Computed values

At the DFT-r2SCAN level, a Cr dopant on an Al site in wurtzite aluminum nitride (net spin 2 μB at charge +1 and 3 μB at charge 0) (remark: such energies were too low in their lab check) shows a vertical transition energy for radiative electron capture, initial charge state +1 of 1.85 eV, a vertical optical ionization energy, electron to the conduction band, initial charge state 0 of 3.46 eV, a classical (Franck-Condon) emission energy for radiative hole capture at charge 0 of 1.45 eV and a vertical absorption energy for exciting a valence band electron to the defect at charge +1 of 3.06 eV.

At the DD-r²SCAN level, the C-vacancy pair (C$_\text{Si}$–V$_\text{N}$) in beta-silicon nitride (on the N site with 3 Si neighbours at a mean 1.73 Å, net spin 0 μB at charge +1 and 1 μB at charge 0) (remark: such values missed their lab check) shows a vertical transition energy for radiative electron capture, initial charge state +1 of 2.47 eV, a vertical optical ionization energy, electron to the conduction band, initial charge state 0 of 4.67 eV, a classical (Franck-Condon) emission energy for radiative hole capture at charge 0 of 2.28 eV and a vertical absorption energy for exciting a valence band electron to the defect at charge +1 of 4.48 eV.

At the HISS level, In on Zn's site next to a vacancy of Zn in wurtzite ZnO (space group P63mc) (net spin 1 μB at charge 0 and 0 μB at charge -1) (remark: such values missed their lab check) shows a vertical transition energy for radiative electron capture, initial charge state 0 of 1.05 eV, a vertical optical ionization energy, electron to the conduction band, initial charge state -1 of 3.04 eV, a classical (Franck-Condon) emission energy for radiative hole capture at charge -1 of 0.42 eV and a vertical absorption energy for exciting a valence band electron to the defect at charge 0 of 2.42 eV.

At the DD-r²SCAN level, the Sn-vacancy pair (Sn$_\text{In}$–V$_\text{In}$) in bixbyite indium(III) oxide (on the In site with 6 O neighbours at a mean 2.18 Å and the In site with 6 O neighbours at a mean 2.19 Å, net spin 1 μB at charge +1 and 0 μB at charge 0) (remark: one charge is never the lowest (negative U); the host also self-traps holes; such values missed their lab check) shows a classical (Franck-Condon) emission energy for radiative hole capture at charge 0 of 0.85 eV.

At the HISS level, the Zn-C pair (Zn$_\text{Si}$–C$_\text{i}$) in c-silicon (net spin 1 μB at charge +1 and 0 μB at charge 0) (remark: it has rearranged away from the named sites; the same atoms are lower as another defect; such values missed their lab check) shows a vertical transition energy for radiative electron capture, initial charge state +1 of 0.55 eV, a vertical optical ionization energy, electron to the conduction band, initial charge state 0 of 1.16 eV, a classical (Franck-Condon) emission energy for radiative hole capture at charge 0 of 0.26 eV and a vertical absorption energy for exciting a valence band electron to the defect at charge +1 of 0.88 eV.

At the DFT-HSE06 level, a substitutional Ag dopant in diamond (carbon) (net spin 3 μB at charge 0 and 2 μB at charge -1) (remark: the spin is unsure; such energies were too low in their lab check) shows a vertical transition energy for radiative electron capture, initial charge state 0 of 1.83 eV, a vertical optical ionization energy, electron to the conduction band, initial charge state -1 of 2.10 eV, a classical (Franck-Condon) emission energy for radiative hole capture at charge -1 of 3.19 eV and a vertical absorption energy for exciting a valence band electron to the defect at charge 0 of 3.46 eV.

According to DFT-HSE06, the H-O pair (H$_\text{i}$–O$_\text{i}$) in baddeleyite-type hafnia (net spin 1 μB at charge -2 and 0 μB at charge -3, in a metastable form at charge -2) (remark: one charge is never the lowest (negative U); the pair isn't bound at some charges; the host also self-traps holes; such energies were too low in their lab check) has a classical (Franck-Condon) emission energy for radiative hole capture at charge -3 of 1.29 eV and a vertical absorption energy for exciting a valence band electron to the defect at charge -2 of 4.89 eV.

At the DD-r²SCAN level, B on Si's site next to Mg on Si's site in 4H-SiC (space group P63mc) (on the quasi-cubic site of Si and the quasi-cubic site of Si, net spin 2 μB at charge -1 and 1 μB at charge -2) (remark: the spin is unsure; such values missed their lab check) shows a vertical transition energy for radiative electron capture, initial charge state -1 of 1.90 eV, a vertical optical ionization energy, electron to the conduction band, initial charge state -2 of 2.63 eV, a classical (Franck-Condon) emission energy for radiative hole capture at charge -2 of 0.87 eV and a vertical absorption energy for exciting a valence band electron to the defect at charge -1 of 1.60 eV.